First-principles data

amorphous Hf90Ti10 oxide by r²SCAN (remark: a learned potential made the glass) → static dielectric constant 20.447
a-Ge20As28Te24Se28 by r²SCAN (remark: a learned potential made the glass) → static dielectric constant 15.108
amorphous Si55B45 oxynitride with 55% N by r²SCAN (remark: a learned potential made the glass) → static dielectric constant 5.380
amorphous 53.8Al2O3·24.6HfO2·21.5SiO2 by r²SCAN (remark: a learned potential made the glass) → static dielectric constant 9.949
amorphous As24Ge19Sb11Se46 by r²SCAN (remark: a learned potential made the glass) → static dielectric constant 13.631
amorphous 46.2Ta2O5·24.8Al2O3·29.1TiO2 by r²SCAN (remark: a learned potential made the glass) → static dielectric constant 15.322
amorphous In50Zn22Sn20Ga8 oxide by r²SCAN (remark: a learned potential made the glass) → static dielectric constant 15.850
amorphous Si10Te50S40 by r2SCAN+rVV10 (remark: a learned potential made the glass) → static dielectric constant 29.5